Al(CH3)2I* → Al(CH3)I* + CH3* on Mo(110) was studied in harmonic transition-state theory on r2SCAN+rVV10//rev-vdW-DF2 (remark: the same calculation in rev-vdW-DF2 missed its lab check on barriers; an adsorbate has partly split; a pose with a barely broken bond is lower; no saddle was found on the path; a reactant or product has no intact minimum; further bonds break past the saddle), where its log10 of the backward rate constant in s⁻¹ (300 °C, per site at unit coverages) equals -11.2.

the reaction C2H2* → 2 CH* on Si-terminated tetragonal MoSi2(112) precovered with 7.3 Si per nm² (1.24 nm² cell) was studied in harmonic transition-state theory on RPBE//rev-vdW-DF2 (remark: the barrier may be too high, as the path starts above the reactants' lowest state; the surface itself rearranges; counts from the reactant's rearranged layer; the top may be too high, as its layer is in a higher form than the reactant's; the search may have missed a lower arrangement of the layer), where its log10 of the backward rate constant in s⁻¹ (300 °C, per site at unit coverages) equals 0.3 and its log10 of the reaction probability per collision from the gas (300 °C) equals -4.5.

the reaction NH2* + O* → NH* + OH* on Si-terminated IrSi(011) (axes b < a < c) was studied in harmonic transition-state theory on r2SCAN+rVV10//rev-vdW-DF2 (remark: the same calculation in rev-vdW-DF2 missed its lab check on barriers), where its log10 of the backward rate constant in s⁻¹ (300 °C, per site at unit coverages) equals 11.8.

Within harmonic transition-state theory on RPBE//rev-vdW-DF2, the reaction O2* → 2 O* on Si-terminated PtSi(011) (axes b < a < c) (remark: the surface itself rearranges; it probably has a faster way to split; no saddle, as the path falls straight to the products; a reactant or product has no intact minimum) is found to have a log10 of the backward rate constant in s⁻¹ (300 °C, per site at unit coverages) of -10.5.

the reaction Mo(N(CH3)2)(NH)* + H* → Mo(NH)* + HN(CH3)2* on Mo/N-terminated β-Mo2N(001) was studied in harmonic transition-state theory on rev-vdW-DF2 (remark: this method missed its lab check on barriers; the program warned about an electronic state; the saddle is only one stage's, and another may be higher; a much lower path may exist; DFT didn't follow the whole path), where its log10 of the backward rate constant in s⁻¹ (300 °C, per site at unit coverages) equals 6.4.

Within harmonic transition-state theory on optB88-vdW//rev-vdW-DF2, the reaction SiI3N(C(CH3)(NCH3))(CH3)* → SiI2N(C(CH3)(NCH3))(CH3)* + I* on Sc/Si-terminated ScSi(010) (axes c < a < b) (remark: the same calculation in rev-vdW-DF2 missed its lab check on barriers; the program warned about an electronic state; it probably has a faster way to split; no saddle, as the path falls straight to the products; a reactant or product has no intact minimum; further bonds break past the saddle) is found to have a log10 of the backward rate constant in s⁻¹ (300 °C, per site at unit coverages) of -9.3.

the reaction Rh(MeCp)(chd)* → Rh(cyclo[CH2CHCHCHCHCH])(MeCp)* + H* on Rh(211) (chd: 1,3-cyclohexadiene) was studied in harmonic transition-state theory on r2SCAN+rVV10//rev-vdW-DF2 (remark: the same calculation in rev-vdW-DF2 missed its lab check on barriers; a bond is so stretched that an adsorbate may be little more than its pieces; DFT didn't follow the whole path; the slab's lower magnetic state isn't used), where its log10 of the backward rate constant in s⁻¹ (300 °C, per site at unit coverages) equals -8.6.

Al(CH3)2I(ads) → Al(CH3)I(ads) + CH3(ads) on γ-TiAl(110) with Al termination was studied in harmonic transition-state theory on r2SCAN+rVV10//rev-vdW-DF2 (remark: the same calculation in rev-vdW-DF2 missed its lab check on barriers; the slab's lower magnetic state isn't used; a reactant or product has no intact minimum), where its log10 of the backward rate constant in s⁻¹ (300 °C, per site at unit coverages) equals 12.0.

the reaction RuF* → Ru* + F* on Ru(0001) precovered with 9.8 NH per nm² (1.02 nm² cell) was studied in harmonic transition-state theory on optB88-vdW//rev-vdW-DF2 (remark: the same calculation in rev-vdW-DF2 missed its lab check on clean surfaces' barriers; the layer rearranges into a higher form than its reference, and a lower one may exist; the barrier may be too high, as the path starts above the reactants' lowest state), where its log10 of the backward rate constant in s⁻¹ (300 °C, per site at unit coverages) equals 6.5.

Within harmonic transition-state theory on RPBE//rev-vdW-DF2, the reaction I2* → 2 I* on Si-terminated TaSi2(10-12) (remark: the surface itself rearranges; the saddle is mainly another motion than the bond's breaking) is found to have a log10 of the backward rate constant in s⁻¹ (300 °C, per site at unit coverages) of -3.9.

the reaction Ti(N(CH3)2)* + H* → Ti* + HN(CH3)2* on Al-terminated Al3Ti(110) was studied in harmonic transition-state theory on r2SCAN+rVV10//rev-vdW-DF2 (remark: the same calculation in rev-vdW-DF2 missed its lab check on barriers; may include the slab's own magnetism), where its log10 of the backward rate constant in s⁻¹ (300 °C, per site at unit coverages) equals 5.6.

Within harmonic transition-state theory on r2SCAN+rVV10//rev-vdW-DF2, Ti(CH3)Cl3* → Ti(CH3)Cl2* + Cl* on C49 TiSi2(021) (Si-terminated, a < c < b setting) (remark: the same calculation in rev-vdW-DF2 missed its lab check on barriers; the surface itself rearranges; DFT didn't follow the whole path) is found to have a log10 of the backward rate constant in s⁻¹ (300 °C, per site at unit coverages) of -0.2.

Within harmonic transition-state theory on r2SCAN+rVV10//rev-vdW-DF2, the reaction RhCl(PF3)2* + AlI2* → Rh(PF3)2* + AlClI2* on Al/Rh-terminated RhAl(110) (remark: the same calculation in rev-vdW-DF2 missed its lab check on barriers; a pose with a barely broken bond is lower; only an estimate, as no saddle converged) is found to have a log10 of the backward rate constant in s⁻¹ (300 °C, per site at unit coverages) of 5.5.

the reaction SiCl3N(C(CH3)(NCH3))(CH3)* → Me-amd* + SiCl3* on Si-terminated NiSi2(111) (Me-amd: N,N'-dimethylacetamidinate) was studied in harmonic transition-state theory on RPBE//rev-vdW-DF2 (remark: only an estimate, as no saddle converged), where its log10 of the backward rate constant in s⁻¹ (300 °C, per site at unit coverages) equals -7.3 and its log10 of the reaction probability per collision from the gas (300 °C) equals -24.0.

Within harmonic transition-state theory on optB88-vdW//rev-vdW-DF2, the reaction cyclo[CH(SiI2)CHCHCHCH]* → (Cp)* + SiI2* on Si-terminated NbSi2(10-12) (remark: the same calculation in rev-vdW-DF2 missed its lab check on barriers; the surface itself rearranges; further bonds break past the saddle) is found to have a log10 of the backward rate constant in s⁻¹ (300 °C, per site at unit coverages) of 7.1.

the reaction Si3H8* → SiH3SiH2* + SiH3* on Si-terminated CoSi2(111) was studied in harmonic transition-state theory on r2SCAN+rVV10//rev-vdW-DF2 (remark: the same calculation in rev-vdW-DF2 missed its lab check on barriers; a bond is so stretched that an adsorbate may be little more than its pieces), where its log10 of the backward rate constant in s⁻¹ (300 °C, per site at unit coverages) equals -14.2.

Within harmonic transition-state theory on RPBE//rev-vdW-DF2, the loss of one Cl atom from adsorbed Zn(C2H5)Cl to the W(110) surface, leaving Zn(C2H5)* and Cl* (remark: no saddle, as the path falls straight to the products; a reactant or product has no intact minimum) is found to have a log10 of the backward rate constant in s⁻¹ (300 °C, per site at unit coverages) of 3.1.

Within harmonic transition-state theory on rev-vdW-DF2, Me-amd* + SiCl3* formation from SiCl3N(C(CH3)(NCH3))(CH3)* on (100)-oriented, Co/Si-terminated CoSi (Me-amd: N,N'-dimethylacetamidinate) (remark: this method missed its lab check on barriers; DFT didn't follow the whole path) is found to have a log10 of the backward rate constant in s⁻¹ (300 °C, per site at unit coverages) of -4.5 and a log10 of the reaction probability per collision from the gas (300 °C) of 0.0.

the elementary step SiHI2* + * → SiI2* + H* on tetragonal WSi2(112) with Si termination was studied in harmonic transition-state theory on optB88-vdW//rev-vdW-DF2 (remark: the same calculation in rev-vdW-DF2 missed its lab check on barriers; a pose with a barely broken bond is lower; no saddle, as the path falls straight to the products), where its log10 of the backward rate constant in s⁻¹ (300 °C, per site at unit coverages) equals 5.9.

the cleavage of adsorbed SiIN(C(CH3)(NCH3))(CH3) into surface-bound N,N'-dimethylacetamidinate and SiI on the silicon-terminated (011) face of MnP-type RhSi (axes chosen so that b < a < c) (Me-amd: N,N'-dimethylacetamidinate) was studied in harmonic transition-state theory on optB88-vdW//rev-vdW-DF2 (remark: the same calculation in rev-vdW-DF2 missed its lab check on barriers; a lower minimum than the products' lies just after the saddle), where its log10 of the backward rate constant in s⁻¹ (300 °C, per site at unit coverages) equals 10.6.

the formation of Hhfac* and NH2NH* from hfac* and N2H4* on Cu(111) (Hhfac: hexafluoroacetylacetone (enol), hfac: hexafluoroacetylacetonate) was studied in harmonic transition-state theory on RPBE//rev-vdW-DF2, where its log10 of the backward rate constant in s⁻¹ (300 °C, per site at unit coverages) equals 10.4.

Within harmonic transition-state theory on RPBE//rev-vdW-DF2, AlH(CH3)2Cl* dissociation into AlH(CH3)Cl* and CH3* on the Al-terminated θ-CuAl2(001) surface is found to have a log10 of the backward rate constant in s⁻¹ (300 °C, per site at unit coverages) of 5.2.

Within harmonic transition-state theory on r2SCAN+rVV10//rev-vdW-DF2, the reaction Co(CH3)Cl* → CoCl* + CH3* on Al/Co-terminated CoAl(110) (remark: the same calculation in rev-vdW-DF2 missed its lab check on barriers; the energy of spin polarization is rev-vdW-DF2's; the program warned about an electronic state; may be too high, as its change with spin is borrowed; the slab's lower magnetic state isn't used) is found to have a log10 of the backward rate constant in s⁻¹ (300 °C, per site at unit coverages) of 6.4.

SiCl3I_ad → SiCl2I_ad + Cl_ad on δ-Ni2Si (100) (Ni-terminated, axes b < a < c) was studied in harmonic transition-state theory on RPBE//rev-vdW-DF2 (remark: a bond is so stretched that an adsorbate may be little more than its pieces; the saddle is mainly another motion than the bond's breaking), where its log10 of the backward rate constant in s⁻¹ (300 °C, per site at unit coverages) equals -1.3.

Within harmonic transition-state theory on optB88-vdW//rev-vdW-DF2, the reaction Al(C2H5)2I* → Al(C2H5)2* + I* on Al/Sc-terminated Al3Sc(111) (remark: the same calculation in rev-vdW-DF2 missed its lab check on barriers; no saddle, as the path falls straight to the products) is found to have a log10 of the backward rate constant in s⁻¹ (300 °C, per site at unit coverages) of 11.3 and a log10 of the reaction probability per collision from the gas (300 °C) of 0.0.

the loss of one H atom from adsorbed IrH(CO)4 to the Ir(111) surface, leaving Ir(CO)4* and H* was studied in harmonic transition-state theory on r2SCAN+rVV10//rev-vdW-DF2 (remark: the same calculation in rev-vdW-DF2 missed its lab check on barriers; a ligand is bound by another atom than usual; it probably has a faster way to split; only an estimate, as no saddle converged; a reactant or product has no intact minimum), where its log10 of the backward rate constant in s⁻¹ (300 °C, per site at unit coverages) equals 7.8.

the reaction AlH(CH3)* → Al(CH3)* + H* on Al/Ir-terminated IrAl(110) was studied in harmonic transition-state theory on optB88-vdW//rev-vdW-DF2 (remark: the same calculation in rev-vdW-DF2 missed its lab check on barriers), where its log10 of the backward rate constant in s⁻¹ (300 °C, per site at unit coverages) equals 10.7.